First-principles data

- Hf<sub>3</sub>ZrMo<sub>6</sub>Cr<sub>2</sub> (#160): AM05 near-Fermi-level density of states (DOS, window half-width ≈ 0.4 eV) 0.654 states/eV per atom
- Ba2SrCu6Al3 (C2/m): r2SCAN+D3(BJ)-ATM (remark: doubtful: the k-mesh, or the interpolation on it, may be too coarse) near-Fermi-level density of states (DOS, window half-width ≈ 0.4 eV) 0.541 states/eV per atom
- Ti<sub>4</sub>Bi<sub>2</sub>Sb<sub>5</sub>As (#38), +2.4% equibiaxial strain in (010): HSEsol near-Fermi-level density of states (DOS, window half-width ≈ 0.4 eV) 0.269 states/eV per atom, E<sub>strained</sub> − E<sub>unstrained</sub> 15.07 meV per atom, mean in-plane stress σ<sub>∥</sub> (positive = tensile) 4.690 GPa
- TiMo<sub>3</sub>S<sub>2</sub>Se<sub>6</sub> (#156), -4.5% equibiaxial strain in (0001): LDA near-Fermi-level density of states (DOS, window half-width ≈ 0.4 eV) 0.219 states/eV per atom